Computed values

A free-standing 0.77 nm thick (100) film of Ir (Fm-3m) (thickness: 4 atomic layers, top-side adsorbate: ordered Cl at 6.7 atoms/nm², temperature: 300 K, transport direction: [011]) was studied in RPBE on rescaled r2SCAN geometries (remark: not checked against measurements), where its ballistic Landauer conductance per unit width at μ − E_F = -0.2 eV equals 15.2 G₀/nm, its ballistic Landauer conductance per unit width at μ − E_F = -0.1 eV equals 14.1 G₀/nm, its ballistic Landauer conductance per unit width at μ − E_F = +0.1 eV equals 12.6 G₀/nm and its ballistic Landauer conductance per unit width at μ − E_F = +0.2 eV equals 10.5 G₀/nm.

A free-standing 0.59 nm thick (101) film of MoSi2 (I4/mmm) (6 atomic layers, both faces Si-terminated and cut 0.99 Å above the next Mo layer, with 7.4 Cl atoms/nm² adsorbed in an ordered layer on the top face, 300 K, current along [010]) was studied in RPBE on rescaled r2SCAN geometries (remark: not checked against measurements; the adsorbed atoms are so close that they probably repel and overlap), where its ballistic Landauer conductance per unit width at μ − E_F = -0.2 eV equals 3.20 G₀/nm, its ballistic Landauer conductance per unit width at μ − E_F = -0.1 eV equals 3.13 G₀/nm, its ballistic Landauer conductance per unit width at μ − E_F = +0.1 eV equals 3.03 G₀/nm and its ballistic Landauer conductance per unit width at μ − E_F = +0.2 eV equals 3.27 G₀/nm.